With optB88-vdW//rev-vdW-DF2, we obtain for the reaction MoO2Cl2* + B* → MoO2Cl* + BCl* on Mo(321) precovered with 16.2 B per nm² (1.11 nm² cell) (remark: the same calculation in rev-vdW-DF2 missed its lab check on clean surfaces' barriers; the barrier may be far too high, as the path may not begin at the reactant's lowest pose; the surface itself rearranges; the layer rearranges into a higher form than its reference, and a lower one may exist; the search may have missed a lower arrangement of the layer; the clean surface's value is doubtful) a ΔETS relative to the clean surface (gas-phase reference for both) of 2.99 eV.
With optB88-vdW//rev-vdW-DF2, we obtain for the reaction Ru(Me-amd)2(CO)2* → Ru(Me-amd)2(CO)* + CO* on Ru(0001) precovered with 15.7 Zn per nm² (1.59 nm² cell, Me-amd: N,N'-dimethylacetamidinate) (remark: the same calculation in rev-vdW-DF2 missed its lab check on clean surfaces' barriers; the clean surface was searched harder than the layer; it binds differently on the clean surface) a ΔETS relative to the clean surface (gas-phase reference for both) of 4.76 eV.